Calculated properties

| formula | space group | system | method | remark | E_f [eV per atom] |
|---|---|---|---|---|---|
| hexagonal ordered Ge1.5Si0.5C | P6_3/mmc, no. 194 | - | DFT-r2SCAN | - | 1.00 |
| orthorhombic Ga4AsBi3 | Amm2, no. 38 | - | DFT-PBE | - | -0.04 |
| tetragonal ordered Sc0.5In0.5N | P4/mmm, no. 123 | - | DFT-PBEsol | - | -0.92 |
| rhombohedral SnTiCd2O6 | R3, no. 146 | - | DFT-PBEsol | - | -1.92 |
| tetragonal ordered Hf0.5Zr0.5O2 | P-4m2, no. 115 | - | DFT-r2SCAN | - | -3.74 |
| trigonal MgPbSSe | P3m1, no. 156 | - | PET-MAD-S 1.6 (machine-learned potential) | - | -1.05 |
| Y2GaAlN4 | Imma | Imma order with 46% unlike pairs | MACE-MPA-0+D3(BJ) (machine-learned potential) | - | -1.18 |
| orthorhombic lithium tetrabromogallate | Cmmm, no. 65 | - | PBE+D3(BJ) | - | -1.18 |
| NaLaHfPbO6 | F-43m | - | SevenNet-0 (machine-learned potential) | - | -2.32 |
| hexagonal ReWTe4 | P-6m2, no. 187 | - | DFT-PBE | doubtful: it includes the strain energy of another functional's geometry | 0.16 |
| cubic double perovskite strontium chromium rhenium oxide | - | - | DFT-PBE | doubtful: it includes the strain energy of another functional's geometry | -2.20 |
| trigonal lanthanum yttriate | P3m1, no. 156 | - | DFT-PBE | doubtful: it includes the strain energy of another functional's geometry | -3.36 |
| SnPbSi | P3m1 | - | DFT-r2SCAN | - | 0.25 |
| orthorhombic W3TaSi8 | Cmmm, no. 65 | - | DFT-PBEsol | - | -0.46 |
| monoclinic BiCo4B3O10 | Cm, no. 8 | - | PBE+U | - | -1.97 |
| orthorhombic NiRu5Ge3Si3 | Imm2, no. 44 | - | WC | doubtful: it includes the strain energy of another functional's geometry | -0.37 |